First-principles data

Q: What does hybrid DFT (HSE06) give for the N_O substitutional defect near the Al2O3/Al0.25Ga0.75N(0001) interface (depth 0.7 Å in the amorphous Al2O3 from interface 1 (Ga-polar (0001) Al0.25Ga0.75N/a-Al2O3), site with 2 Al and 1 Ga neighbours) (remark: one site in one model; this method missed its lab check)?
A: The disproportionation energy U_eff for 2 D^q → D^(q+1) + D^(q−1), q = +1 is 0.75 eV and the disproportionation energy U_eff for 2 D^q → D^(q+1) + D^(q−1), q = 0 is 1.10 eV.

Task: estimate the r2SCAN on r2SCAN+rVV10 geometries result for a surface O atom (bonded to H and Si, and to Co of the adsorbate; level with the adsorbate-free surface's top heavy atom) beside the adsorbed product of the step O-H* + Co(iPr-amd)2 → O-Co(iPr-amd)* + HiPr-amd (iPr-amd = N,N'-diisopropylacetamidinato) on α-cristobalite SiO2 (101) with silanol number αOH = 4.9 nm⁻² (single silanols) (adsorbate coverage of 0.61 per nm²) (remark: the product may have lower forms).
Answer: ground-state q_Bader(O) -1.46 e and q_Bader(O) with the core hole (hole charge included) -0.90 e

Q: What does DD-r2SCAN give for the Be_Ga-Li_i associate in β-gallium oxide (C2/m) (lowest-energy configuration for each charge state) (remark: not checked against measurements)?
A: The lowest eigenvalue of the elastic dipole tensor in charge state 0 (positive for lattice expansion) is -7.8 eV, the median of the three elastic dipole tensor eigenvalues for the defect with charge 0 (positive when the crystal tends to expand) is -1.3 eV and the P1 in the 0 charge state (elastic dipole principal values ordered P1 ≥ P2 ≥ P3, positive for dilatation of the crystal) is 9.4 eV.

Q: What does hybrid DFT (HSE06) give for interstitial H in amorphous In-Ga-Sn oxide (In:Ga:Sn = 4:1:1) (155-atom sample no. 6, Fermi level at the conduction band minimum, against ½H2) (remark: a learned potential made the glass; the activation energy is too high, to judge by measurements on In-Ga-Zn oxides)?
A: The E_form,min + E_mig (long-range), charge +1 is -0.15 eV.

Task: estimate the DFT (r2SCAN) result for the (101) surface of ZrAl3 (I4/mmm) (D023 structure, 15.6 Å slab, with a stepped cut in a cell of 8.00 × 9.06 Å at 77°, on one of the slab's two faces, for the Al atom 0.43 Å below the outermost atom).
Answer: QTAIM charge (lower of the 2 different values it takes) -0.25 e, Bader charge (higher of 2 distinct values) -0.24 e, nearest-neighbour Al-Al distance, smaller of 2 distinct values 2.59 Å and shortest aluminum–aluminum separation, upper of 2 distinct values 2.593 Å

Task: estimate the dielectric-dependent range-separated hybrid r2SCAN result for free-standing puckered GeSe ML with F at one Se site.
Answer: stable charge state, max. 1 e and minimum stable charge state -1 e

Q: What does PBEsol ΔSCF on r2SCAN+rVV10 geometries give for a surface Hf atom (bonded to 6 O, and to O of the adsorbate; 1.6 Å below the adsorbate-free surface's top heavy atom) beside the adsorbed product of the step O-H* + VOCl3 → O-VOCl2* + HCl on hydroxylated monoclinic HfO2(-111), with 2.3 terminal OH and 2.3 bridging OH per nm² (coverage 0.76 per nm²) (remark: its lab check passed, but had no case like this; the product may have lower forms; less sure for a transition metal in a compound)?
A: The Hf 4f7/2 BE shift from the substrate signal is 0.11 eV.

Task: estimate the RPBE//r2SCAN+rVV10 result for the reaction SiH2Cl2(g) + H* → SiH2Cl* + HCl(g) (exchange with a surface group; the molecule's Cl atom bonds to the surface group's H atom, and the rest of the molecule stays on the surface) at a surface In atom on InN(0001) with adsorbed H (75% H coverage of the top-layer atoms, lateral cell area 1.30 nm²) (remark: not checked against measurements; other bonds change too).
Answer: energy change on going from the separated reactants to the separated products 0.72 eV, energy of reaction from isolated reactants to adsorbed products, before any product desorbs 0.54 eV and energy cost of desorbing the gaseous product from the surface 0.18 eV

Task: estimate the hybrid DFT (HSE06) result for Mg on Al's site next to interstitial H in α-Al2O3 (R-3c) (net spin 0 μB at charge 0 and 1 μB at charge -1, in a metastable form at charge 0) (remark: one charge is never the lowest (negative U)).
Answer: configuration-coordinate difference ΔQ between the q = 0 and q = -1 equilibrium geometries 2.23 amu^½ Å and largest single-atom relaxation between charge states 0 and -1 1.03 Å

Q: What does RPBE on r2SCAN geometries give for La migration by the vacancy mechanism in IrO2 (P42/mnm) (on Ir's site, paired with a vacancy of Ir, rich limits set by the pure elements or spontaneous vacancies, ignoring other compounds) (remark: the same calculation in r2SCAN missed its lab check; a structure wasn't relaxed in its final electronic state; diffusion in real samples may be far faster)?
A: The activation energy of diffusion with equilibrium vacancies, Ir-rich is 5.51 eV and the activation energy of diffusion with equilibrium vacancies, O-rich is 3.69 eV.

Q: What does harmonic transition-state theory on RPBE//rev-vdW-DF2 give for the reaction Rh(acac)3* → Rh(CH3C(O)CHC(CH2)O)(acac)2* + H* on Rh(111) predosed with 23.5 B per nm² (1.57 nm² cell, acac: acetylacetonate) (remark: the surface itself rearranges; the layer rearranges into a lower form than its reference; the layer has a lower arrangement that the search missed; the search may have missed a lower arrangement of the layer)?
A: The log10 of the reverse reaction rate per site in s⁻¹ at unit coverages and 300 °C is -9.5.

Q: What does ωB97M-V//r2SCAN+rVV10 give for the ligand transfer F* + SiI4 → I* + SiFI3, which hands I to a top Li atom (originally bonded to 5 F) on LiF (100) (simulation cell with a 1.18 nm² cross-section parallel to the surface) (remark: r2SCAN+rVV10 missed its lab check on barriers)?
A: The barrier height measured from the adsorbed state is 0.95 eV, the transition-state energy vs. reactants at infinite separation is 0.43 eV and the reverse barrier height referenced to the adsorbed products is 0.21 eV.

Task: estimate the r2SCAN+rVV10 result for the ligand transfer F* + Hacac → acac* + HF, which hands acac to a top In atom (originally bonded to 3 O and 3 F) on F-terminated bixbyite In2O3(111) (3.4 F nm⁻²) (simulation cell with a 1.78 nm² cross-section parallel to the surface) (remark: this method missed its lab check on barriers; a barrierless path may exist; a higher saddle may lie on the way; a more strongly bound state lies off this path; no saddle was found; the barrier may be largely the molecule's release from another site; the ligand ends on another atom; the reagent may bind far more strongly at the surface's O).
Answer: max_(i<j) (Ej − Ei) along the reaction path, including desorption 0.73 eV

Task: estimate the harmonic transition-state theory on optB88-vdW//rev-vdW-DF2 result for surface decomposition of Pt(CH2CHCH2)* to Pt* + CH2CHCH2* over Pt(111) (remark: the same calculation in rev-vdW-DF2 missed its lab check on barriers).
Answer: log₁₀ of the forward rate constant kf (s⁻¹) at 200 °C 4.6, log₁₀ of the forward rate constant kf (s⁻¹) at 300 °C 6.0, log₁₀ of the forward rate constant kf (s⁻¹) at 400 °C 6.9 and log10 of the reverse reaction rate per site in s⁻¹ at unit coverages and 300 °C 9.5

Q: What does LAK on r2SCAN geometries give for an O atom (bonded to 2 In and 1 Zn; 3.43 Å from the defect) at an O vacancy (charge +2; the missing O was bonded to 4 Zn; nearest metals Zn at 2.5 Å, Zn at 2.6 Å, Zn at 2.6 Å, Zn at 2.9 Å and Zn at 3.0 Å) in In-Ga-Zn oxide (amorphous, 5:1:6 metal atomic ratio) (remark: such values missed their lab check; a learned potential made the glass)?
A: The NQCC C_Q for ¹⁷O is 4.14 MHz.

Q: What does HISS give for a Si dangling bond (backed by three Si, a centre of the Pb family) near the interface of SiO2/Si0.75Ge0.25(110) strained to Si (0.7 Å into the Si0.75Ge0.25 from interface 2, total charge 0, reaction: Si• + H2 → Si-H + H) (remark: one path at one site in one model; the same calculation in HSE06 missed its lab check)?
A: The ΔE of reaction, isolated reactants to isolated products is 1.10 eV.

Q: What does HSE06+D3(BJ) give for a singly coordinated O bonded to one Al near the a-Al2O3/monolayer MoS2 interface (0.9 Å into the amorphous Al2O3 from interface 2, total charge 0, reaction: O-H + H′2 → O-H′ + HH′) (remark: one path at one site in one model; not checked against measurements)?
A: The relative energy of the initial configuration (zero: neutral passivated defect alone + gaseous H2) is -0.03 eV, the TS energy vs. isolated neutral passivated site + H2(g) is 1.69 eV and the ΔE of the final state (reference: passivated site alone at q = 0 and free H2) is -0.03 eV.

Task: estimate the PBEsol on rescaled r2SCAN geometries result for a substrate-free layer, 1.16 nm thick, parallel to the (0001) plane of IrAl3 (P6_3/mmc) (atomic layers: 9, termination: Al on Al/Ir (both surfaces), as-cut outer layer spacing: 1.32 Å, temperature: 300 K, current direction: [11-20]) (remark: not checked against measurements).
Answer: ballistic electrical conductance per unit transverse length 5.87 G₀/nm, area-normalized ballistic conductance 0.392 ×10¹⁵ S/m², ballistic conductance per unit area relative to bulk 1.46, CRTA conductivity divided by the bulk value at identical τ 1.68 and relative contribution of the majority spin channel to the total ballistic conductance 67 %

Task: estimate the r2SCAN+rVV10 result for the reaction Si-OH + H2S → Si-SH + H2O of one molecule with one Si-OH bond in amorphous SiO2 with one OH group to six Si (modelled as Si36O75H6) (at one 1.62 Å bond picked for a low product, with the attacked Si bonded to 4 O, and the leaving O to 1 H and 1 Si at an angle of 118° to the bond, at the transition state) (remark: the glass is a bond-switching model).
Answer: Bader charge on the attacked Si atom 3.15 e, leaving O Bader charge -1.42 e, Bader charge on the S atom of the molecule -0.56 e and net atomic charge of the transferred H from Bader analysis 0.57 e

Task: estimate the optB88-vdW//rev-vdW-DF2 result for AlH(CH3)Cl on η2-CuAl(001), Al/Cu termination, axes chosen so that b < c < a (remark: the same calculation in rev-vdW-DF2 missed its lab check on binding energies).
Answer: harmonic free energy of adsorption at 10 Pa and 200 °C -0.73 eV, harmonic free energy of adsorption at 10 Pa and 300 °C -0.46 eV and harmonic free energy of adsorption at 10 Pa and 400 °C -0.20 eV

Task: estimate the RPBE//r2SCAN+rVV10 result for the etch step (*Ge)(*GeH)2GeH + N2O(g) → (*GeH)2GeH-O-*Ge + N2(g) (N2O inserting O into the Ge-Ge back bond) on Ge(110) with a single hydrogen atom chemisorbed on each first-layer germanium atom (computational cell spanning 1.36 nm² in the surface plane) (remark: r2SCAN+rVV10 missed its lab check on barriers).
Answer: barrier height ΔE‡ above the adsorbed pre-reaction complex 2.56 eV, relative TS energy (separated reactants = 0) 2.60 eV, reverse activation barrier with respect to the adsorbed final state 4.53 eV and ΔE_overall (maximum of later-state minus earlier-state energy, incl. desorption) 2.60 eV

Q: What does r2SCAN+rVV10 give for the short-circuited Pd/PbZr0.5Ti0.5O3/Pd heterostructure (tetragonal P4mm film, all layers (001)-oriented) (16 cation planes thick, ending in (Zr,Ti)O2 below and PbO above, ordered alloy, fcc Pd strained to fit the film, single domain, polarized away from the top interface, planes counted from the interface that the polarization points away from) (remark: not checked against measurements; an interface reacted)?
A: The mean cation Bader charge q_Bader in cation plane 1 is 1.28 e, the mean cation Bader charge q_Bader in cation plane 2 is 2.44 e, the mean cation Bader charge q_Bader in cation plane 3 is 1.39 e, the mean cation Bader charge q_Bader in cation plane 4 is 2.46 e, the mean cation Bader charge q_Bader in cation plane 5 is 1.40 e and the mean cation Bader charge q_Bader in cation plane 6 is 2.46 e.

Q: What does RPBE//rev-vdW-DF2 give for the reaction Cu(dmap)2* → Cu(CH3N(CH3)CH2C(CH3)O)(dmap)* + H* on Al-terminated θ-CuAl2(001) precovered with 2.7 CH3CH(CH2)CH3 per nm², dmap being 1-dimethylamino-2-propoxide (1.83 nm² cell, dmap: 1-dimethylamino-2-propoxide) (remark: the surface itself rearranges; the search may have missed a lower arrangement of the layer; it binds differently on the clean surface)?
A: The transition-state destabilization relative to the clean surface, both energies referenced to the gas (positive = less stable) is 2.67 eV.

Q: What does DFT (r2SCAN) give for the point defect He_i in AlMo3 (Pm-3n) (additional low-energy He_i geometry, neighbors Mo ×3 and Al ×1, nearest perfect-crystal Al site 1.68 Å away)?
A: The q_Bader(He) is -0.21 e and the volume of the He atom's Bader basin is 3.7 Å3.

Q: What does DFT (PBEsol) give for Cl diffusion along the coincidence interface of Mo(110) with N-terminated wurtzite AlN(000-1) (6:5 coincidence cell, rotation angle 19.5°, AlN strained by 1.4% and -0.6%) (remark: the same calculation in r2SCAN missed its lab check; an idealized interface)?
A: The segregation energy referenced to the solute's lowest-energy site in bulk Mo (negative values favor segregation) is -2.47 eV.

Task: estimate the RPBE ΔSCF on r2SCAN+rVV10 geometries result for a C atom (bonded to 3 H and O; one of 4 alike) of intact adsorbed Sn(OMe)4 on clean Cu(111) (adsorbate coverage of 1.14 per nm²) (remark: its lab check passed, but had no case like this; partly dissociated, with a bond stretched by over 18%; the hole is probably overscreened in this small cell; a charge-transfer final state, so the main line may lie higher).
Answer: C 1s core-level binding energy (CLBE, Fermi-level reference, aligned to one measured peak) 286.35 eV

Q: What does DD-PBE0 give for O interstitial in amorphous In-Zn-O (In:Zn = 2:1) (site where it relaxes to a peroxide ion in the 0 charge state, with one O coordinated to In at 2.11 and 2.23 Å and the other to Zn at 1.97 Å and In at 2.20 Å) (remark: a learned potential made the glass; not checked against measurements, and a related check on crystals missed; a single hole may be bound too weakly; one site in one model; includes a lasting rearrangement of the glass)?
A: The (0/-1) acceptor level below the conduction band is 0.75 eV, the (-1/-2) double acceptor level below the conduction band is 1.30 eV, the (0/-1) acceptor level above the valence band is 1.86 eV and the (-1/-2) double acceptor level above the valence band is 1.31 eV.

Q: What does HSE06-D3(BJ)//r2SCAN+rVV10 give for the etch step (*Si)(*SiH)2SiI + I2(g) → (*Si)(*SiH)SiI2 + *SiHI (I2 breaking the Si-Si chain bond) on Si(110), with one H on each top Si atom (1.25 nm² cell) (remark: not checked against measurements)?
A: The ΔE_ads prior to reaction (< 0 when bound) is -0.55 eV, the product energy relative to the separated reactants is 1.09 eV and the energy of reaction from isolated reactants to product at the most favorable site sampled is 0.48 eV.

Task: estimate the DFT (r2SCAN) result for an In atom (bonded to 5 O; 2.66 Å from the defect) at an O vacancy holding two H (charge +2; as one H on metal and a hydroxyl; the missing O was bonded to 3 In and 1 Ga; nearest metals In at 2.1 Å, Ga at 2.2 Å, In at 2.2 Å, In at 2.5 Å and In at 3.4 Å) in amorphous indium gallium oxide with an atomic In:Ga ratio of 3:1 (remark: such values missed their lab check, which had only other elements; a learned potential made the glass).
Answer: ¹¹⁵In quadrupole coupling C_Q (eQV_zz/h) 288 MHz and EFG asymmetry parameter η 0.78

Q: What does PBEsol ΔSCF on r2SCAN+rVV10 geometries give for an F atom (bonded to B; one of 2 alike) of intact adsorbed BF3 on clean GaN(10-10) (adsorbate coverage of 1.01 per nm²) (remark: not checked against measurements; partly dissociated, with a bond stretched by over 18%)?
A: The EB(F 1s) − EB(F 1s, F bonded to B in BF3 gas) is -4.29 eV.

Q: What does PBEsol + harmonic transition-state theory on rescaled r2SCAN geometries and vibrations give for Cl migration by the interstitial mechanism in Ni2Si (Pnma) (in the fastest direction, along [010], under 1 bar of Cl2, as if the solution stayed dilute and no compound formed) (remark: not checked against measurements; the small cell strains the interstitial, raising its energy; the small cell strains the saddle, raising its energy; an unconverged hop may be higher)?
A: The base-10 logarithm of the permeability in atoms per meter per second at 100 °C is -68.0, the base-10 logarithm of the permeability in atoms per meter per second at 400 °C is -29.9 and the base-10 logarithm of the permeability in atoms per meter per second at 800 °C is -12.2.

Q: What does rev-vdW-DF2//r2SCAN+rVV10 give for the ligand transfer F* + Hacac → acac* + HF, which hands acac to a top Al atom (originally bonded to 5 F) on α-phase AlF3(11-20) (simulation cell with a 1.39 nm² cross-section parallel to the surface) (remark: not checked against measurements; the product has a lower form)?
A: The energy change of reaction, separated reactants to products after desorption is -0.70 eV and the desorption energy of the gaseous reaction product is 1.45 eV.